Calculated properties

[HSE06 ΔSCF on r2SCAN+rVV10 geometries] hydroxylated (-111) face of monoclinic-phase HfO2 bearing 2.3 terminal and 2.3 bridging OH groups per square nanometer, O atom (bonded to C, and to Hf of the surface; accepting an H bond from O) of intact adsorbed 2,2,6,6-tetramethyl-3,5-heptanedione (enol), 0.57 nm⁻² coverage (remark: its lab check passed, but had no case like this; at best metastable, as a reacted form is lower): core-level O 1s binding energy (from the vacuum level of the adsorbate-free surface, calibrated to one measured line) = 537.32 eV, core-level O 1s binding-energy shift (relative to the substrate's own line) = 2.13 eV